HSE predicts that Al1 Au2 In1 Se4 (I222) has a theoretical least direct gap of 2.06 eV.